At the DFT (r2SCAN) level, Bi-substituted diamond (Fd-3m, Bi/(Bi+C) = 1.56%, Bi content 2.8×10²¹ cm⁻³) (neutral dopant in a -43m configuration, repeated periodically, cell clamped at the dopant-free r2SCAN lattice) (remark: not checked against measurements) shows a mean nearest-neighbor distance of Bi of 1.931 Å, a displacement of Bi from the lattice site of 0.00 Å and a mean nearest-neighbor distance of the replaced atom in the undoped host of 1.541 Å.